Simulation summary

1. tetragonal SbSeO [I4/mmm, tetragonal]: r²SCAN formation energy -0.71 eV atom⁻¹
2. tetragonal FePt4PdSb [P4/mmm, tetragonal]: DFT-LDA density of states N(E) averaged over approximately EF ± 0.4 eV 0.609 states/eV per atom, highest spin moment of any atom 3.351 μB
3. orthorhombic LiO2Br [Cmcm, orthorhombic]: MACE-MPA-0+D3(BJ) (machine-learned potential) bulk modulus K 29 GPa
4. W2MoSiC4 [P3m1], -3% biaxial strain in the (0001) plane, other dimensions held: r²SCAN density of states N(E) averaged over approximately EF ± 0.4 eV 0.452 states/eV per atom, mean in-plane stress σ∥ (positive = tensile) -17.58 GPa
5. monoclinic NiPdSn2 [P21/m, monoclinic]: GGA-PBEsol mean bond length between the Pd site and its 9 nearest neighbours 2.744 Å
6. triclinic C14H18Br2At2N2 [P-1, triclinic], uniaxial strain ∥ [100]: -1.5%: HSE cell volume per atom 15.2 Å3/atom
7. Ti2Si2O7 [C2/m], +2.25% uniaxial strain along [010]: MACE-MPA-0 (machine-learned potential) strain energy per atom 1.849 meV/atom, uniaxial stress (+ tensile, − compressive) 2.436 GPa
8. MnRu3Al2 [P4/mmm], on the lattice of MnCo3Al2: SCAN net magnetization 0.36 μB per atom
9. tetragonal ZrV2WN2 [P4mm, tetragonal]: r²SCAN cell volume per atom 11.9 Å3/atom
10. rhombohedral CaZnPH [R-3m, rhombohedral]: GGA-PBEsol cell volume per atom 16.2 Å3/atom
11. monoclinic C2H4N4 [P21/c, monoclinic], pressurized to 1 GPa: r2SCAN+D3(BJ) longest H bond length in the first coordination shell 1.040 Å, relative volume change -5.152 %
12. monoclinic Pd3Sb4 [C2/m, monoclinic], pressurized to 7.5 GPa: optB88-vdW cell volume per atom 21.0 Å3/atom